O vacancy next to 2 substitutional N on 2 neighboring O sites, near the interface of amorphous SiO2 on amorphous InGaZnO4, 6.4 Å into the amorphous InGaZnO4 from interface 1
functional: r²SCAN
remark: one site in one model; a metastable level in HSE06; the glass itself may hold the carrier; a nearby site is lower; a lower state of another sort isn't counted; the defect moves or rebonds away from this site; includes a wider rearrangement of the stack; the same calculation in HSE06 missed its lab check
(+2/+1) charge transition level above the VBM of amorphous InGaZnO4: 0.76 eV
(+1/0) charge transition level above the VBM of amorphous InGaZnO4: 0.62 eV